We ran HSE06 on r²SCAN geometries on a Ga atom (bonded to 5 O; 3.76 Å from the defect) at interstitial H (charge -1; as H on metal; nearest metals Ga at 1.6 Å, Ga at 2.3 Å, Ga at 3.0 Å, Ga at 3.1 Å and Ga at 3.2 Å) in a-Ga2O3 (remark: such values missed their lab check; a learned potential made the glass; usually not the lowest form at this charge) and found that its quadrupole coupling C_Q of ⁷¹Ga is 9.4 MHz.
We ran HSE06 on r²SCAN geometries on a Ga atom (bonded to 4 O at 1.80 to 1.91 Å) in amorphous oxide of In and Ga in the atomic ratio 1:5 (defect-free, quenched sample 4) (remark: such values missed their lab check; a learned potential made the glass) and found that its quadrupole coupling C_Q of ⁷¹Ga is -17.8 MHz.
When a Ga atom (bonded to 4 O; 3.68 Å from the defect) at an O vacancy holding one H (charge +1; as H on metal; the missing O was bonded to 2 Ga and 1 Zn; nearest metals Ga at 1.7 Å, Zn at 3.0 Å, Ga at 3.0 Å, Ga at 3.2 Å and Ga at 3.5 Å) in amorphous oxide of Ga and Zn in the atomic ratio 2:1 is calculated with LAK on r²SCAN geometries (remark: such values missed their lab check; a learned potential made the glass; includes a lasting rearrangement of the glass), the quadrupole coupling C_Q of ⁷¹Ga is -15.5 MHz.